First-principles data

Compound; Space group; Functional; Result
NbPt2Cu; Pmmn, orthorhombic; r2SCAN; "magnitude of CQ(Cu) 11.6 MHz; Cu NQR frequency ν_NQR (highest line) 6.05 MHz"
LaZn11Ga; C2/m, monoclinic; r2SCAN; "magnitude of CQ(Ga) 13.6 MHz; Ga NQR frequency ν_NQR (highest line) 7.03 MHz"
ScCuGa5; P4/mmm; r2SCAN; "magnitude of CQ(Cu) 2.27 MHz; Cu NQR frequency ν_NQR (highest line) 1.14 MHz"
Ba2SrIn2O6; I4/mmm; r2SCAN; "magnitude of CQ(Sr) 24.2 MHz; Sr NQR frequency ν_NQR (highest line) 4.03 MHz; principal EFG component Vzz at the In site 6.50 ×10²¹ V/m²; In-site field-gradient asymmetry parameter 0.00; magnitude of CQ(In) 121 MHz; In NQR frequency ν_NQR (highest line) 20.2 MHz"
BaLa2Zn3; P4/mmm, tetragonal; r2SCAN; "magnitude of CQ(La) 25.3 MHz; La NQR frequency ν_NQR (highest line) 5.42 MHz"
BiScWO6; P-31c, trigonal; r2SCAN; "magnitude of CQ(O) 2.24 MHz; O NQR frequency ν_NQR (highest line) 0.667 MHz"
BaSrMgAsP; Cmc2_1, orthorhombic; r²SCAN+rVV10; "magnitude of CQ(Sr) 44.8 MHz; Sr NQR frequency ν_NQR (highest line) 7.36 MHz; principal EFG component Vzz at the Mg site -1.02 ×10²¹ V/m²; Mg-site field-gradient asymmetry parameter 0.76; magnitude of CQ(Mg) 4.91 MHz; Mg NQR frequency ν_NQR (highest line) 1.35 MHz"
La2GaAs; Cmcm, orthorhombic; r²SCAN+rVV10; "magnitude of CQ(As) 8.55 MHz; As NQR frequency ν_NQR (highest line) 4.39 MHz"
Ni2CuAuN; P4/mmm; r2SCAN; "magnitude of CQ(Cu) 10.5 MHz; Cu NQR frequency ν_NQR (highest line) 5.23 MHz; principal EFG component Vzz at the N site 2.57 ×10²¹ V/m²; N-site field-gradient asymmetry parameter 0.00; magnitude of CQ(N) 1.27 MHz; N NQR frequency ν_NQR (highest line) 0.954 MHz"
Mn2TiO6; C2/m, monoclinic; r²SCAN+U+rVV10; "magnitude of CQ(Ti) 35.2 MHz; Ti NQR frequency ν_NQR (highest line) 7.53 MHz"
MgCu4ZnGa2; P4/mmm, tetragonal; r2SCAN; "magnitude of CQ(Cu) 0.393 MHz; Cu NQR frequency ν_NQR (highest line) 0.206 MHz; principal EFG component Vzz at the Zn site 0.79 ×10²¹ V/m²; Zn-site field-gradient asymmetry parameter 0.00; magnitude of CQ(Zn) 2.32 MHz; Zn NQR frequency ν_NQR (highest line) 0.696 MHz"
Tl3Mg2VF9; P-3m1, trigonal; r²SCAN+U; "magnitude of CQ(V) 0.112 MHz; V NQR frequency ν_NQR (highest line) 0.024 MHz"
CaNiIO6; P312; r2SCAN; "magnitude of CQ(Ni) 35.5 MHz; Ni NQR frequency ν_NQR (highest line) 20.0 MHz; principal EFG component Vzz at the I site 3.69 ×10²¹ V/m²; I-site field-gradient asymmetry parameter 0.68; magnitude of CQ(I) 61.4 MHz; I NQR frequency ν_NQR (highest line) 17.1 MHz"
Sc2ReSi2; P4/mbm; r2SCAN; "magnitude of CQ(Re) 1590 MHz; Re NQR frequency ν_NQR (highest line) 477 MHz; principal EFG component Vzz at the Si site 1.63 ×10²¹ V/m²; Si-site field-gradient asymmetry parameter 0.84"
ScTaN2; P63/mmc; r2SCAN; "magnitude of CQ(Ta) 294 MHz; Ta NQR frequency ν_NQR (highest line) 63.1 MHz; principal EFG component Vzz at the N site -0.84 ×10²¹ V/m²; N-site field-gradient asymmetry parameter 0.00; magnitude of CQ(N) 0.416 MHz; N NQR frequency ν_NQR (highest line) 0.312 MHz"
Hf2Ta5Co6; R-3m, rhombohedral; r2SCAN; "magnitude of CQ(Co) 32.2 MHz; Co NQR frequency ν_NQR (highest line) 6.67 MHz"